Simulation summary

We ran PBEsol on a Ni monovacancy (VNi) in nickel disilicide in Fm-3m, No. 225 (remark: the same calculation in r2SCAN missed its lab check on diffusion in compounds; which defect holds an off-stoichiometry is unsure) and found that its sum of defect formation energy and migration barrier, stoichiometric crystal at 300 °C is 3.03 eV.

When an adsorbed Si atom on Si-terminated IrSi(011) (MnP structure) (non-reconstructed surface, lowest-γ termination) is calculated with RPBE (remark: the same calculation in r2SCAN missed its lab check on pure metals' adatoms; the perfect crystal would probably distort at 0 K; the crystal distorts easily, so it may depend on the cell; may not be converged with the cell's size), the diffusion activation energy Q = E_f + Em along [100], stoichiometric crystal at 300 °C is 2.10 eV and the diffusion activation energy Q = E_f + Em across [100], stoichiometric crystal at 300 °C is 1.24 eV.